{"formula": "Hf8C3N4", "sg": "C2/m", "case": "B substituting for C (site 1 of 2), 1 in 6", "xc": "r²SCAN", "D(E) averaged from about 0.4 eV below to about 0.4 eV above EF [states/eV per atom]": 0.216}
{"formula": "In3Se", "sg": "R-3m", "case": "P substituting for Se, 1 in 7", "xc": "r2SCAN+SOC", "D(E) averaged from about 0.4 eV below to about 0.4 eV above EF [states/eV per atom]": 0.362}
{"formula": "MgNbPd6", "sg": "P4/mmm", "xc": "SG4", "D(E) averaged from about 0.4 eV below to about 0.4 eV above EF [states/eV per atom]": 0.560}
{"formula": "MoGeSi", "sg": "P4/nmm", "case": "neutral germanium-on-silicon antisite defect (Ge_Si), 24 atoms/cell", "xc": "GGA-PBEsol", "D(E) averaged from about 0.4 eV below to about 0.4 eV above EF [states/eV per atom]": 0.144}
{"formula": "Au4AgIn", "sg": "C2/m", "xc": "WC", "D(E) averaged from about 0.4 eV below to about 0.4 eV above EF [states/eV per atom]": 0.294}
{"formula": "Sr6Mg2N", "sg": "Fm-3m", "case": "neutral strontium-site vacancy (V_Sr), 36 atoms/cell", "xc": "r²SCAN", "D(E) averaged from about 0.4 eV below to about 0.4 eV above EF [states/eV per atom]": 0.890}
{"formula": "ScCu2Zn10", "sg": "P-1", "case": "neutral B interstitial, 26-atom cell", "xc": "GGA-PBEsol", "D(E) averaged from about 0.4 eV below to about 0.4 eV above EF [states/eV per atom]": 0.252}
{"formula": "SrIn4Ga3", "sg": "P4/mmm", "case": "substitutional thallium impurity at the gallium site (Tl_Ga) (5-fold site), 1 in every 12 substituted", "xc": "HISS", "D(E) averaged from about 0.4 eV below to about 0.4 eV above EF [states/eV per atom]": 0.278}
{"formula": "Sc4PdAu2Ga", "sg": "R-3m", "case": "substitutional zinc impurity at the gallium site (Zn_Ga), 1 in every 4 substituted", "xc": "GGA-PBEsol", "D(E) averaged from about 0.4 eV below to about 0.4 eV above EF [states/eV per atom]": 0.751}
{"formula": "TiAu2Sn", "sg": "P4/mmm", "case": "neutral tin-site vacancy (V_Sn), 32 atoms/cell", "xc": "GGA-PBEsol", "D(E) averaged from about 0.4 eV below to about 0.4 eV above EF [states/eV per atom]": 0.831}
{"formula": "La2AgBi", "sg": "P4/mmm", "case": "neutral lanthanum-site vacancy (V_La), 32 atoms/cell", "xc": "LDA", "D(E) averaged from about 0.4 eV below to about 0.4 eV above EF [states/eV per atom]": 0.807}
{"formula": "Sr2AgGeSi2", "sg": "Fmmm", "case": "substitutional gallium impurity at the silicon site (Ga_Si), 1 in every 8 substituted", "xc": "GGA-PBEsol", "D(E) averaged from about 0.4 eV below to about 0.4 eV above EF [states/eV per atom]": 0.294}
{"formula": "BaAu2GaAl", "sg": "I-4m2", "xc": "WC", "D(E) averaged from about 0.4 eV below to about 0.4 eV above EF [states/eV per atom]": 0.509}
{"formula": "Pd3Se2", "sg": "R32", "case": "neutral Se vacancy, 45-atom cell", "xc": "r²SCAN", "D(E) averaged from about 0.4 eV below to about 0.4 eV above EF [states/eV per atom]": 0.455}
{"formula": "Ti3IrO", "sg": "Cmcm", "xc": "EV93", "D(E) averaged from about 0.4 eV below to about 0.4 eV above EF [states/eV per atom]": 0.673}
{"formula": "Sc3Pd12Sb", "sg": "P4/mmm", "case": "neutral scandium-on-palladium antisite defect (Sc_Pd) (site 4 of 5), 32 atoms/cell", "xc": "r²SCAN", "D(E) averaged from about 0.4 eV below to about 0.4 eV above EF [states/eV per atom]": 0.314}
{"formula": "NbS", "sg": "P-3m1", "case": "substitutional zirconium impurity at the niobium site (Zr_Nb), 1 in every 18 substituted", "xc": "r2SCAN+SOC", "D(E) averaged from about 0.4 eV below to about 0.4 eV above EF [states/eV per atom]": 0.595}
{"formula": "NiPt", "sg": "Pmc21", "case": "Pd substituting for Ni (next to 6 Ni and 6 Pt), 1 in 12", "xc": "HSE06", "D(E) averaged from about 0.4 eV below to about 0.4 eV above EF [states/eV per atom]": 0.354, "spin polarization near the Fermi level [%]": -28.40, "total spin magnetic moment of the cell [Bohr magnetons]": 17.35, "highest spin moment of any atom [Bohr magnetons]": 1.391}
{"formula": "LaCo2Pt2Si", "sg": "Cmmm", "xc": "LDA", "D(E) averaged from about 0.4 eV below to about 0.4 eV above EF [states/eV per atom]": 0.975, "spin polarization near the Fermi level [%]": -46.03, "highest spin moment of any atom [Bohr magnetons]": 0.843}
{"formula": "HfNbTi3C5", "sg": "I4mm", "case": "Y substituting for Hf, 1 in 5", "xc": "MVS", "D(E) averaged from about 0.4 eV below to about 0.4 eV above EF [states/eV per atom]": 0.185}
{"formula": "L10 VIr", "case": "substitutional aluminum impurity at the vanadium site (Al_V), 1 in every 16 substituted", "xc": "r²SCAN", "D(E) averaged from about 0.4 eV below to about 0.4 eV above EF [states/eV per atom]": 0.960}
{"formula": "V6WSi", "sg": "Pm-3", "case": "Ti substituting for V, 1 in 24", "xc": "HSE06", "D(E) averaged from about 0.4 eV below to about 0.4 eV above EF [states/eV per atom]": 0.592}
{"formula": "layered perovskite Sr2RuO4", "case": "substitutional yttrium impurity at the strontium site (Y_Sr), 1 in every 10 substituted", "xc": "HSE06", "remark": "doubtful: this method may have relaxed the cell to another structure than the given one", "D(E) averaged from about 0.4 eV below to about 0.4 eV above EF [states/eV per atom]": 0.279}
{"formula": "TaNbRu5Co", "sg": "P4/mmm", "case": "neutral Nb-on-Ta antisite, 32-atom cell", "xc": "GGA-PBEsol", "D(E) averaged from about 0.4 eV below to about 0.4 eV above EF [states/eV per atom]": 1.105}
{"formula": "ZrTaC2", "sg": "R-3m", "case": "neutral tantalum-site vacancy (V_Ta), 32 atoms/cell", "xc": "r²SCAN", "D(E) averaged from about 0.4 eV below to about 0.4 eV above EF [states/eV per atom]": 0.210}
{"formula": "CrPt12Pd3", "sg": "P4/mmm", "xc": "r²SCAN", "D(E) averaged from about 0.4 eV below to about 0.4 eV above EF [states/eV per atom]": 1.312, "spin polarization near the Fermi level [%]": 18.78, "highest spin moment of any atom [Bohr magnetons]": 3.070}
{"formula": "Ba2Ga3Al", "sg": "Fmmm", "case": "neutral barium-site vacancy (V_Ba) (next to 2 Al and 10 Ga), 24 atoms/cell", "xc": "r2SCAN+SOC", "D(E) averaged from about 0.4 eV below to about 0.4 eV above EF [states/eV per atom]": 0.613}
{"formula": "YZr2Cu9", "sg": "R-3m", "case": "neutral copper-site vacancy (V_Cu) (site 3 of 3), 36 atoms/cell", "xc": "GGA-PBEsol", "remark": "doubtful: the average over energy may be far from the value at the Fermi level itself, and can even change the other way", "D(E) averaged from about 0.4 eV below to about 0.4 eV above EF [states/eV per atom]": 0.711}
{"formula": "V9Te8", "sg": "P1", "case": "substitutional molybdenum impurity at the vanadium site (Mo_V) (site 1 of 9), 1 in every 18 substituted", "xc": "LDA", "D(E) averaged from about 0.4 eV below to about 0.4 eV above EF [states/eV per atom]": 0.706}
{"formula": "MnGa12", "sg": "Im-3", "case": "substitutional cobalt impurity at the manganese site (Co_Mn), 1 in every 4 substituted", "xc": "GGA-PBEsol", "remark": "doubtful", "D(E) averaged from about 0.4 eV below to about 0.4 eV above EF [states/eV per atom]": 0.351, "spin polarization near the Fermi level [%]": 4.73}
{"formula": "Y4TeSe2", "sg": "R-3m", "case": "neutral selenium-site vacancy (V_Se), 28 atoms/cell", "xc": "MS0", "D(E) averaged from about 0.4 eV below to about 0.4 eV above EF [states/eV per atom]": 0.641}
{"formula": "rock-salt CdO", "case": "substitutional tungsten impurity at the cadmium site (W_Cd), 1 in every 16 substituted", "xc": "M11-L", "D(E) averaged from about 0.4 eV below to about 0.4 eV above EF [states/eV per atom]": 0.211}